Within DD-PBE0, N on O's site in amorphous In-Ga-Zn oxide (In:Ga:Zn = 4:1:1) (at an O site originally bonded to In at 2.11 Å, In at 2.11 Å, In at 2.11 Å) (remark: a learned potential made the glass; not checked against measurements, and a related check on crystals missed; one site in one model; may include the glass's own relaxation) is found to have a (+/-) thermodynamic transition level below the conduction band edge of 1.22 eV and a (+/-) thermodynamic transition level above the valence band edge of 1.76 eV.
Within LAK on r2SCAN geometries, an O atom (bonded to 1 In and 1 Ga; to 2 In and 1 Ga without the defect; 1.59 Å from the defect) at interstitial H (charge -1; as a hydroxyl; nearest metals Zn at 2.4 Å, Zn at 2.4 Å, Ga at 2.6 Å, In at 2.9 Å and In at 3.5 Å) in amorphous InGaZnO4 with a low mass density of 5.24 g cm⁻³ (remark: such values missed their lab check; a learned potential made the glass; it may ionize in a larger cell; metals trap two of the electrons, and in HSE06 such forms are almost never as stable as charge +1) is found to have a ¹⁷O QCC (C_Q) of 4.52 MHz.
Within CCSD(T)//ωB97X-D3(BJ), the gas-phase EI fragmentation pathway NH2Cl + e⁻ → NH2 + Cl⁺ + 2e⁻ (remark: not checked against measurements) is found to have a thermochemical reaction threshold ΔE(0 K) of 15.41 eV.
Within HSE06 + transition-state theory with r2SCAN prefactors, missing oxygen atom in amorphous Ga-Zn oxide with an Ga-to-Zn atomic ratio of 1:1 (structure 4, 162 atoms per cell) (remark: a learned potential made the glass; not checked against measurements; corrected for the glass's own relaxation) is found to have a log10 D (cm²/s) at 100 °C, E_F at the CBM, with trapping in charge state 0 of -28.8, a log10 D (cm²/s) at 200 °C, E_F at the CBM, with trapping in charge state 0 of -22.8, a log10 D (cm²/s) at 300 °C, E_F at the CBM, with trapping in charge state 0 of -18.8 and a log10 D (cm²/s) at 400 °C, E_F at the CBM, with trapping in charge state 0 of -16.1.
An O atom (bonded to 3 In; to 4 In without the defect; 1.83 Å from the defect) at an O vacancy holding one H (charge -1; as H on metal; the missing O was bonded to 4 In; nearest metals In at 2.2 Å, In at 2.2 Å, In at 2.2 Å, In at 2.3 Å and In at 3.6 Å) in amorphous In-Ga-Zn oxide (In:Ga:Zn = 10:1:1) was studied in HSE06 on r2SCAN geometries (remark: such values missed their lab check; a learned potential made the glass; it may ionize in a larger cell; metals trap two of the electrons, and in HSE06 such forms are almost never as stable as charge +1; the sign means little, as η is near 1), where its ¹⁷O QCC (C_Q) equals -2.81 MHz.
the gas-phase reaction Si2H6 → SiH4 + SiH2 was studied in ωB97M-V (remark: this method missed its lab check on main-group barriers; the saddle lies below the separated products), where its ΔH‡_298 (single step) equals 174.4 kJ mol⁻¹ and its entropy change on activation at 298 K and 1 bar, one step equals 13 J/(mol K).
Within ωB97M-V//PBE0-D3(BJ), the gas-phase reaction MoO2Cl2 + SiH4 → MoO2HCl + SiH3Cl (remark: not checked against measurements) is found to have an apparent enthalpy barrier of the single step at 298 K, relative to infinitely separated reactants of 106.9 kJ mol⁻¹, an apparent Gibbs free energy barrier of the single step at 298 K and 1 bar, relative to infinitely separated reactants of 148 kJ mol⁻¹, an apparent Gibbs free energy barrier of the single step at 500 K and 1 bar, relative to infinitely separated reactants of 177 kJ mol⁻¹ and an apparent Gibbs free energy barrier of the single step at 700 K and 1 bar, relative to infinitely separated reactants of 206 kJ mol⁻¹.
Within rev-vdW-DF2//r2SCAN+rVV10, the reaction BuCCH → C6H10* (in which its C bonds to the surface's N; BuCCH = 1-hexyne) on clean (100)-oriented TiN surface (cell footprint 1.16 nm²) (remark: not checked against measurements) is found to have a final-state energy with products adsorbed, relative to reactants at infinite separation of -0.82 eV.
Within B3LYP-D4/C-PCM, the aqueous oxidation of the Si-Si bond of Si(SiH3)(CH3)(OH)-SiH3 (a cluster model of silicon with carbon) by HO2⁻ (microsolvated by 3 additional H2O, c(etchant) = 1 mol/L, oxidation in multiple steps) (remark: this method missed its lab check) is found to have a Gibbs free energy rise ΔG (25 °C, between the two barrier-defining points of ωB97M-V) of 50.9 kJ mol⁻¹.
Within r2SCAN+rVV10, the reaction HfCp(NMe2)3 → C11H22HfN3* + H* (by C-H scission; HfCp(NMe2)3 = (cyclopentadienyl)tris(dimethylamido)hafnium) at a full inhibitor layer of pyridine (bound by pyridine → pyridine*; 2.5 per nm²), less one molecule per cell, on pristine Ru(0001) (cell footprint 1.57 nm²) (remark: not checked against measurements) is found to have an E_TS − E(separated reactants) of -1.40 eV, an activation energy from the adsorbed state of 0.58 eV, an inhibitor-induced shift in transition-state energy (inhibited minus uninhibited surface, each at its best site) of 1.66 eV and a final-state energy with products adsorbed, relative to reactants at infinite separation of -2.26 eV.
A Zn atom (bonded to 4 O; to 5 O without the defect; 2.88 Å from the defect) at interstitial H (charge -1; as H on metal; nearest metals Zn at 1.6 Å, Zn at 1.7 Å, Ga at 2.3 Å, Zn at 2.9 Å and Zn at 3.0 Å) in a-In–Ga–Zn–O with cation ratio In:Ga:Zn = 1:3:6 was studied in DFT (r2SCAN) (remark: not checked against measurements; a learned potential made the glass; usually not the lowest form at this charge; without the cell's charged background, about 0.2 eV higher per unit of positive charge; with the core hole its sign may differ), where its initial-state ΔBE(Zn 1s) vs. the Zn mean in the defect-free film equals -0.22 eV and its initial-state ΔBE(Zn 1s) vs. the same atom without the defect equals 0.32 eV.
Within r2SCAN+rVV10, the etch step (*Ge)2(*GeH)GeF + HF(g) + NH3(g) → (*Ge)2GeF2 + *GeH2 + NH3(g) (HF breaking the Ge-Ge dimer bond, with NH3 as the proton's relay) on (100) germanium with a 2×1 dimer reconstruction and every dimer atom singly H-terminated (computational cell spanning 1.28 nm² in the surface plane) is found to have a new Ge-F bond length in the product of 1.75 Å and a new Ge-H bond length in the product of 1.53 Å.
The band of the symmetric N-H stretch of weakly hydrogen-bonded NH2 bonded to Si (one mode per cell) on amorphous Si3N4 surface terminated with 4.3 NH2 and 4.3 NH groups per nm² (cell covering 1.2 square nanometres) was studied in rev-vdW-DF2 (remark: one small patch, and a learned potential made the glass), where its mean internuclear distance r of the bonds taking part in the stretch equals 1.027 Å.
a pair of neutral Co and Ge atoms in vacuum (lowest electronic state found, classical scattering, repulsive part of the potential, vs. center-of-mass energy) was studied in scalar-relativistic r2SCAN (remark: not checked against measurements), where its transport cross section at 100 eV equals 3.55 Å², its transport cross section at 300 eV equals 2.25 Å², its transport cross section at 1000 eV equals 1.19 Å² and its transport cross section at 3000 eV equals 0.604 Å².
The reaction [C6H6N]* + MoOF4 → F* + [C6H6N]MoOF3 at a full inhibitor layer of aniline (bound by aniline + OH* → C6H6N* + H2O; 4.5 per nm²), less one molecule per cell, on amorphous Al2O3 with 7.2 OH per nm² (1.11 nm² cell, gas at 10 Pa) was studied in transition-state theory on rev-vdW-DF2//r2SCAN+rVV10 (remark: not checked against measurements; from a constrained structure, not a true saddle; in the adsorbed product the ligand only bridges to the surface; its electronic state is in doubt; one patch of a glass that a learned potential made; the slab has a lower form; with estimated vibrations), where its log10(r_net / s⁻¹) per site at 250 °C, competing reactions neglected equals -1.6, its log10(r_net / s⁻¹) per site at 400 °C, competing reactions neglected equals -1.5 and its log10(r_net / s⁻¹) per site at 550 °C, competing reactions neglected equals -1.3.
the gas-phase dissociative ionization e⁻ + TeMe → Te + CH3⁺ + 2 e⁻ was studied in B2GP-PLYP-D3(BJ)//ωB97X-D3(BJ) (remark: not checked against measurements), where its thermochemical reaction threshold ΔE(0 K) equals 11.96 eV.